- Al3Sc [Pm-3m], P trapped at a vacancy of Sc, P next to 8 Al and 1 Sc, including the vacancy's formation, P taken from P2 gas, removed Sc referred to the pure element: r2SCAN+rVV10 on rescaled r2SCAN geometries (remark: not checked against measurements) energy of solution ΔE_sol (ZPE not included) 1.93 eV, ZPE-corrected solution energy (ZPE from r2SCAN) 1.95 eV
- TiTaN2 [I4_1/amd], substitutional Ni on the Ti site, an ordered alloy: RPBE on r2SCAN geometries (remark: not checked against measurements) Ni impurity formation energy, referenced to bulk Ni and bulk Ti 3.26 eV